First-principles data

According to HSE, triclinic SnGe2SiSe7S (P1, No. 1) has a theoretical band gap of 2.75 eV. At the MACE-MPA-0 (machine-learned potential) level, tetragonal Ti2Ni2AlBi (I-42d, No. 122) shows a V/N of 17.3 Å^3/atom. At the WC level, a neutral Ga-on-As antisite (site 1 of 4) in monoclinic In4Ga3P3As4 (Cm, No. 8) (42-atom cell, from the pure elements) (remark: doubtful: it includes the strain energy of another functional's geometry) shows a ΔEf of 1.81 eV. According to GGA-PBEsol, Ge substituting for In (6-fold site) in In2BiSe4 (Imma) (1 in 8) has an electronic density of states near the Fermi level (within about 0.4 eV) of 0.219 states/eV per atom. According to GGA-PBEsol, a (100) slab of monoclinic V3Co7 (C2/m, No. 12) (6.2 Å film) (remark: doubtful) has an electronic density of states near the Fermi level (within about 0.2 eV) of 0.728 states/eV per atom, a degree of spin polarisation around EF of -38.03 % and a largest on-site spin moment of 1.100 μB. At the r²SCAN level, a (110) slab of orthorhombic CaPtH4 (Immm, No. 71) (12.0 Å film) shows an E_vac − E_CBM of 3.68 eV. At the mBEEF level, a (11-20) slab of rhombohedral BaSrRhGe (R3m, No. 160) (8.6 Å film) shows a workfunction of 2.74 eV. At the HSE level, Ge incorporated on the Cu sublattice in delafossite ScCuO2 (R-3m, No. 166) (1 in 7) (remark: doubtful: it includes the strain energy of another functional's geometry) shows a substitution energy E_sub of 2.24 eV. At the GGA-PBEsol level, a (001) slab of monoclinic CaBi2O4 (C2/m, No. 12) (12.2 Å film) shows an ionization potential of 5.62 eV. According to r²SCAN, I incorporated on the Te sublattice in cubic MgPtTe (F-43m, No. 216) (1 in 8) has a substitution energy E_sub of 1.61 eV. At the LDA level, In incorporated on the Ti sublattice (site 1 of 2) in monoclinic NbTi2SnS8 (C2, No. 5) (1 in 8) shows an electronic density of states near the Fermi level (within about 0.4 eV) of 0.271 states/eV per atom. At the HSE level, a neutral Lu vacancy (site 2 of 3) in LaY2Lu3O9 (Cm) (30-atom cell, from the pure elements) shows a ΔEf of 13.40 eV.